Q: What does HISS give for a C dangling bond (backed by three C, a C on a Si site of the top layer) with Sb in place of the C near the interface of SiO2 on the polar faces of 4H-SiC (model 4) (1.1 Å into the 4H-SiC from interface 1, the Si face, (0001), of 4H-SiC against SiO2) (remark: one site in one model; not checked against measurements)?
A: The passivation reaction energy (negative if exothermic) exchanging atoms with rhombohedral Sb and graphite (Fermi level at mid-gap of 4H-SiC) is -2.23 eV.